Within r²SCAN, hexagonal Hf4SnC2Bi [P-6m2] is found to have an average QTAIM atomic volume of Hf of 13.9 Å3, an average QTAIM atomic volume of Sn of 28.3 Å3, an average QTAIM atomic volume of C of 14.6 Å3 and an average QTAIM atomic volume of Bi of 28.9 Å3. Rb2CrF5 [Pnma] was studied in r²SCAN+U, where its average QTAIM atomic volume of Rb equals 24.2 Å3, its average QTAIM atomic volume of Cr equals 7.5 Å3 and its average QTAIM atomic volume of F equals 14.6 Å3. Within r²SCAN+rVV10, tetragonal Ba5OS4 [I4] is found to have an average QTAIM atomic volume of Ba of 27.6 Å3, an average QTAIM atomic volume of O of 21.9 Å3 and an average QTAIM atomic volume of S of 36.2 Å3. tetragonal LaRuPdGe2 (lanthanum ruthenium palladium germanide) [I-4m2] was studied in r²SCAN, where its average QTAIM atomic volume of La equals 21.5 Å3, its average QTAIM atomic volume of Ru equals 19.2 Å3, its average QTAIM atomic volume of Pd equals 18.6 Å3 and its average QTAIM atomic volume of Ge equals 17.8 Å3. Within r²SCAN, trigonal BaZnAsO [P-3m1] is found to have an average QTAIM atomic volume of Ba of 25.7 Å3, an average QTAIM atomic volume of Zn of 15.8 Å3, an average QTAIM atomic volume of As of 29.1 Å3 and an average QTAIM atomic volume of O of 16.6 Å3. Within r²SCAN, hexagonal U3Cu2Sb3 (uranium copper antimonide) [P63/mmc] is found to have an average QTAIM atomic volume of U of 23.9 Å3, an average QTAIM atomic volume of Cu of 16.0 Å3 and an average QTAIM atomic volume of Sb of 33.2 Å3. Within r²SCAN, monoclinic Cs2Pd(NO3)4 [P21/c] is found to have an average QTAIM atomic volume of Cs of 37.0 Å3, an average QTAIM atomic volume of Pd of 19.2 Å3, an average QTAIM atomic volume of N of 5.9 Å3 and an average QTAIM atomic volume of O of 16.2 Å3. Within r²SCAN+rVV10, C6H7K2NO9S [P-1] is found to have an average QTAIM atomic volume of K of 19.2 Å3, an average QTAIM atomic volume of C of 9.7 Å3, an average QTAIM atomic volume of O of 17.1 Å3, an average QTAIM atomic volume of N of 7.2 Å3, an average QTAIM atomic volume of H of 4.0 Å3 and an average QTAIM atomic volume of S of 3.8 Å3. Within r²SCAN+U+rVV10, orthorhombic CoRh2F11 (cobalt rhodium fluoride) [Iba2] is found to have an average QTAIM atomic volume of Co of 9.5 Å3, an average QTAIM atomic volume of Rh of 10.2 Å3 and an average QTAIM atomic volume of F of 12.7 Å3. Within r²SCAN, monoclinic intermetallic Y8Zn2In [C2/m] is found to have an average QTAIM atomic volume of Y of 24.0 Å3, an average QTAIM atomic volume of Zn of 34.6 Å3 and an average QTAIM atomic volume of In of 46.1 Å3. Within r²SCAN+rVV10, tetragonal Sr2Sb2Te [I4/mmm] is found to have an average QTAIM atomic volume of Sr of 21.0 Å3, an average QTAIM atomic volume of Sb of 35.9 Å3 and an average QTAIM atomic volume of Te of 51.9 Å3. Within r²SCAN, Na3MnAs2 [Ibam] is found to have an average QTAIM atomic volume of Na of 11.0 Å3, an average QTAIM atomic volume of Mn of 15.0 Å3 and an average QTAIM atomic volume of As of 47.7 Å3. Within r²SCAN+rVV10, monoclinic La4GaSe2S [P2/m] is found to have an average QTAIM atomic volume of La of 23.9 Å3, an average QTAIM atomic volume of Ga of 34.7 Å3, an average QTAIM atomic volume of Se of 33.3 Å3 and an average QTAIM atomic volume of S of 29.7 Å3. Within r²SCAN, trigonal CsNbMoO6 (cesium niobium molybdenum oxide) [P3] is found to have an average QTAIM atomic volume of Cs of 36.9 Å3, an average QTAIM atomic volume of Nb of 9.6 Å3, an average QTAIM atomic volume of Mo of 8.9 Å3 and an average QTAIM atomic volume of O of 16.3 Å3. monoclinic CsTl2CeBr6 (cesium thallium cerium bromide) [P21/c] was studied in r²SCAN+U, where its average QTAIM atomic volume of Cs equals 40.6 Å3, its average QTAIM atomic volume of Tl equals 34.9 Å3, its average QTAIM atomic volume of Ce equals 21.1 Å3 and its average QTAIM atomic volume of Br equals 43.0 Å3. monoclinic intermetallic Ca3LaRh2 [C2/m] was studied in r²SCAN, where its average QTAIM atomic volume of Ca equals 17.7 Å3, its average QTAIM atomic volume of La equals 25.7 Å3 and its average QTAIM atomic volume of Rh equals 41.2 Å3. Within r²SCAN, monoclinic intermetallic Pt2Cu5 [C2/c] is found to have an average QTAIM atomic volume of Pt of 17.3 Å3 and an average QTAIM atomic volume of Cu of 10.9 Å3. zinc-blende GaBi [F-43m] was studied in r²SCAN+rVV10, where its average QTAIM atomic volume of Ga equals 23.2 Å3 and its average QTAIM atomic volume of Bi equals 39.8 Å3. Within r²SCAN, monoclinic Au2F (gold fluoride) [C2] is found to have an average QTAIM atomic volume of Au of 17.7 Å3 and an average QTAIM atomic volume of F of 11.6 Å3. Within r²SCAN, hexagonal ZrRuAs (zirconium ruthenium arsenide) [P-62m] is found to have an average QTAIM atomic volume of Zr of 13.6 Å3, an average QTAIM atomic volume of Ru of 17.6 Å3 and an average QTAIM atomic volume of As of 18.0 Å3. Within r²SCAN, monoclinic intermetallic Y3NiPt8 [Cm] is found to have an average QTAIM atomic volume of Y of 14.4 Å3, an average QTAIM atomic volume of Ni of 14.9 Å3 and an average QTAIM atomic volume of Pt of 19.9 Å3. Within r²SCAN, tetragonal Sr2PdPt3Si4 (strontium palladium platinum silicide) [P-4m2] is found to have an average QTAIM atomic volume of Sr of 16.7 Å3, an average QTAIM atomic volume of Pd of 19.7 Å3, an average QTAIM atomic volume of Pt of 25.0 Å3 and an average QTAIM atomic volume of Si of 13.8 Å3. Within r²SCAN, Mo2N [Pbcn] is found to have an average QTAIM atomic volume of Mo of 14.1 Å3 and an average QTAIM atomic volume of N of 8.4 Å3. Within r²SCAN, tetragonal intermetallic NiPtCu6 [P4/mmm] is found to have an average QTAIM atomic volume of Ni of 11.5 Å3, an average QTAIM atomic volume of Pt of 17.5 Å3 and an average QTAIM atomic volume of Cu of 10.9 Å3.